We ran DFT-HSE06 on In4HgSeTe2 (space group P2/m, #10) and found that its V/N is 28 Å^3/atom.

We ran TPSSh on CuHg2GaTe2S2 (space group P1, #1) (remark: doubtful: it includes the strain energy of another functional's geometry) and found that its energy relative to the composition-weighted average of CuHg2GaTe4 and CuHg2GaS4 in their I-4 forms is 19.87 meV/atom.

When Fe6SnGe (space group P4/mmm) (on the lattice of Fe6GaGe) is calculated with DFT-r2SCAN (remark: without LO-TO splitting), the highest optical phonon frequency at Γ is 324 cm⁻¹.

We ran GW (G₀W₀@r2SCAN) on Zn2Si2PAs3 (space group C2) (+1% biaxial strain in the (001) plane) and found that its theoretical lowest direct band-gap energy E_dir is 1.762 eV.